Simulation summary

Task: estimate the PBEsol result for PbBiAsO5 (P-1).
Answer: volume per atom 15.9 Å^3/atom